First-principles data

crystal; symmetry; system; theory; work function [eV]
Ti2MnTe6 (titanium manganese telluride); #12; isolated sheet, 1-layer; DFT-LDA; 5.10
NiBiSe (nickel bismuth selenide); #198; (001) surface plane, thickness t = 12.3 Å; HSE; 4.57
Ta2W3S10; Cm; sheet, 1 layer; r2SCAN+D3(BJ); 5.88
GeNb3Si2Ti3; #189; (10-10) surface plane, thickness t = 5.9 Å; HSE; 3.92
Ti2MoSb (titanium molybdenum antimonide); #123; (110) surface plane, thickness t = 7.2 Å; r2SCAN+SOC; 4.37
La2Pd6B (lanthanum palladium boride); #164; (0001) surface plane, thickness t = 21.2 Å; GAM; 3.71
CaAg2Ge2 (calcium silver germanide); #139; (100) surface plane, thickness t = 8.6 Å; r2SCAN+rVV10; 4.02
TiPdSi; Pnma; (010) surface, 5.6 Å film; HSE; 4.53
dichlorodioxomolybdenum(VI); -; N on the O site (site 2 of 2) in a sheet, 25% N doping; r²SCAN; 7.84
W-Ru-Ir compound W3RuIr2; #123; (101) surface plane, thickness t = 10.7 Å; GGA-PBEsol; 4.66
BaPt2GeBi; P21/m; (010) surface, 7.0 Å film; GGA-PBEsol; 3.59
Heusler Au2InTh; -; (110) surface plane, thickness t = 12.5 Å; rev-vdW-DF2; 4.24